Simulation summary

[DFT (PBE)] TaSTe (I4̄m2, #119), neutral Ta self-interstitial, 24-atom cell: DOS within ~0.4 eV of EF = 0.462 states/eV per atom